With r2SCAN+rVV10 shifted to the HSE06 gap, we obtain for CaPb$_{2}$SnS$_{4}$ (P2/m) a real part of the refractive index for E ∥ b at 589 nm of 4.08, a n (λ = 589 nm, E at 51° to c) of 4.16 and a refractive index n at 32° from [100] (λ = 589 nm) of 4.09.

Calculations on C$_{10}$H$_{18}$N$_{2}$NiO$_{8}$ (P2$_{1}$/c) with r2SCAN+rVV10 shifted to the HSE06 gap yield a refractive index n at 43° from [100] (λ = 589 nm) of 1.56, a n (λ = 589 nm, E at 18° to c) of 1.75 and a real part of the refractive index for E ∥ b at 589 nm of 1.76.

With r2SCAN+rVV10 shifted to the HSE06 gap, we obtain for Cs$_{2}$Ac$_{2}$NpSe$_{6}$ (C2/m) a refractive index n for 589 nm light polarised normal to (001) of 2.13, a refractive index n at 3° from [100] (λ = 589 nm) of 2.30 and a 589 nm refractive index along an indicatrix axis inclined at 3° to b of 2.31.

With r2SCAN+rVV10 shifted to the HSE06 gap, we obtain for Ca$_{4}$HgCl$_{8}$ (C2/m) an index of refraction along a at a wavelength of 589 nm of 1.75, a refractive index n for 589 nm light polarised normal to (001) of 1.75 and a real part of the refractive index for E ∥ b at 589 nm of 1.79.

Calculations on MnFe$_{2}$I$_{6}$Br$_{2}$ (P-3) with r2SCAN+U+rVV10 shifted to the HSE06 gap yield a refractive index perpendicular to the c axis at 589 nm of 3.06 and a n$_{c}$(589 nm) of 2.66.

With r2SCAN shifted to the HSE06 gap, we obtain for Mg$_{2}$PaPuO$_{8}$ (Cmmm) an index of refraction along a at a wavelength of 589 nm of 2.38, a real part of the refractive index for E ∥ b at 589 nm of 2.11 and a n$_{c}$(589 nm) of 2.50.

With r2SCAN+rVV10 shifted to the HSE06 gap, we obtain for Na$_{3}$Pu$_{2}$Cl$_{8}$ (C2/m) a 589 nm refractive index along an indicatrix axis inclined at 39° to b of 1.69, a n (λ = 589 nm, E at 34° to c) of 1.86 and a refractive index n at 18° from [100] (λ = 589 nm) of 1.87.

With r2SCAN shifted to the HSE06 gap, we obtain for Na3LiPa2S6 (C2/m) a refractive index n for 589 nm light polarised normal to (001) of 2.23, a real part of the refractive index for E ∥ b at 589 nm of 2.40 and an index of refraction along a at a wavelength of 589 nm of 2.40.

With r2SCAN+rVV10 shifted to the HSE06 gap, we obtain for SrPbSe2 (P4/mmm) a refractive index perpendicular to the c axis at 589 nm of 4.08 and a n$_{c}$(589 nm) of 3.99.

Calculations on Fr2Te5 (C2/m) with r2SCAN+rVV10 shifted to the HSE06 gap yield a 589 nm index of refraction with vibration direction approximately normal to (100) of 2.13, a real part of the refractive index for E ∥ b at 589 nm of 4.46 and a n (λ = 589 nm, E at 3° to c) of 4.92.

Calculations on Na3Ba3BiAs2 (P-62m) with r2SCAN+rVV10 shifted to the HSE06 gap yield a refractive index perpendicular to the c axis at 589 nm of 3.80 and a n$_{c}$(589 nm) of 3.39.

With r2SCAN shifted to the HSE06 gap, we obtain for LiInAs (P-3m1) a refractive index perpendicular to the c axis at 589 nm of 3.81 and a n$_{c}$(589 nm) of 3.89.